Computed values

Q: What does r2SCAN give for the (110) surface of zinc-blende MgSe (F-43m) (12.6 Å film)?
A: The surface energy is 0.54 J/m².